When a 2D sheet of 2H-WSSe (number of layers: 3) is calculated with DFT (LDA) (remark: doubtful), the E_vac − E_CBM is 3.59 eV.

When orthorhombic Ni4GeSi (space group Pmn21) is calculated with r2SCAN+SOC, the D(E) averaged from about 0.4 eV below to about 0.4 eV above EF is 0.414 states/eV per atom.

When P substituting for O in tetragonal K2NiO2 (space group I4/mmm) (biaxial ε∥ = -1% on (001), doping level 1/10) is calculated with PW91, the net μ_spin per cell is 9 μB and the maximum local spin moment is 1.267 μB.

We ran DFT-r2SCAN on the (11-20) trigonal TaWC surface (space group P3m1) (t_film = 4.6 Å) and found that its work function is 3.76 eV.

We ran DFT-PBEsol on Hf3C2N (space group I4/mmm) and found that its D(E) averaged from about 0.2 eV below to about 0.2 eV above EF is 0.190 states/eV per atom, its polycrystalline shear modulus in the Voigt-Reuss-Hill approximation is 208.3 GPa, its isotropic Young's modulus in the Voigt–Reuss–Hill (VRH) scheme is 496.5 GPa, its c11 is 534.3 GPa, its c12 is 163.0 GPa and its c13 is 107.8 GPa.

We ran PW91 on tetragonal LaAu2Si2 (space group I4/mmm) and found that its D(E) averaged from about 0.2 eV below to about 0.2 eV above EF is 0.290 states/eV per atom.

When trigonal palladium silicide (Pd2Si) (space group P31m) is calculated with DFT-PBEsol, the D(E) averaged from about 0.4 eV below to about 0.4 eV above EF is 0.203 states/eV per atom.

When rhombohedral PbSnSTe (space group R3m) is calculated with DFT-PBE (remark: doubtful: the gap is so narrow that the bands may be inverted), the electron band mass is 0.12 m0.

We ran PET-MAD-S 1.6 (machine-learned potential) on cubic NaAg3F4 (space group Pm-3m) and found that its mean atomic volume is 14.6 Å³ per atom.

When monoclinic CoNiSi2 (space group P21) is calculated with DFT-PBE, the lattice constant a is 4.460 Å, the unit cell dimension b is 4.467 Å, the unit cell dimension c is 4.469 Å, the ρ is 6.483 g/cm^3, the average nearest-neighbor distance is 2.339 Å and the cell angle beta (conventional cell) is 90.29 degrees.

In the lab, NbN (phase not stated) shows a work function of 3.92 eV. When the (110) zinc-blende niobium nitride surface (space group F-43m) (t_film = 6.7 Å) is calculated with DFT-PBE, the work function is 4.17 eV.

We ran r2SCAN+rVV10 on hexagonal SnWS2Se2 (space group P-6m2) and found that its D(E) averaged from about 0.4 eV below to about 0.4 eV above EF is 0.353 states/eV per atom.

When the (11-20) rhombohedral TiSiC2 surface (space group R3m) (t_film = 7.9 Å) is calculated with DFT (LDA), the E_vac − E_VBM is 4.24 eV.

We ran DFT-PBEsol on the (11-20) rhombohedral Hg2Zn3S4Se surface (space group R3m) (t_film = 7.9 Å) and found that its E_vac − E_VBM is 5.94 eV.

When Cd substituting for Ca in orthorhombic Ca2NiH4 (space group Cmmm) (1 out of 8) is calculated with DFT-r2SCAN, the D(E) averaged from about 0.4 eV below to about 0.4 eV above EF is 0.264 states/eV per atom.

We ran revPBE+D3(BJ) on Ca3CTe (space group Pm-3m) and found that its heat of formation is -0.71 eV per atom.

We ran revPBE on the (11-20) hexagonal YNbN2S surface (space group P-6m2) (t_film = 7.3 Å) and found that its theoretical band-gap energy is 0.76 eV.

We ran rev-vdW-DF2 on ScInN2 (space group Pmmn) (remark: doubtful: it includes the strain energy of another functional's geometry) and found that its heat of formation is -0.95 eV per atom.

When GaSb (cubic, F-43m) is measured, the electron affinity is 4.06 eV (300 K). We ran DFT-PBEsol on the (10-10) surface of wurtzite GaSb (space group P63mc) (3.7 Å film) and found that its E_vac − E_CBM is 3.78 eV.

When the (11-20) surface of GaAlBAs3 (space group P3m1) (7.7 Å film) is calculated with HSE06@PBE, the theoretical lowest direct band-gap energy E_dir is 1.667 eV.

When orthorhombic Si4GeSn3 (space group Pmm2) is calculated with SCAN, the D(E) averaged from about 0.4 eV below to about 0.4 eV above EF is 0.056 states/eV per atom.

When orthorhombic indium(I) chloride (InCl) (space group Cmcm) is calculated with HSE06@PBE, the theoretical lowest direct band-gap energy E_dir is 1.815 eV.

We ran DFT (LDA) on monoclinic Ge2Sb2Se2S3 (space group Cm) and found that its heat of formation is -0.35 eV per atom.

We ran PBE+D3(BJ) on a 2D sheet of trigonal TiSSe (space group P3m1) (number of layers: 3) and found that its cleavage energy Ecl is 0.57 J m⁻².